Co2 Hf5 Zr1 in Cm by SevenNet-l3i5 (machine-learned potential) -> mean atomic volume 19.3 Å³/atom
Ge1 Pt8(100) surface in I4/mmm, 12.4-Å-thick slab by HSE06 hybrid DFT (remark: doubtful: it includes the strain energy of another functional's geometry) -> specific surface energy 1.70 J/m2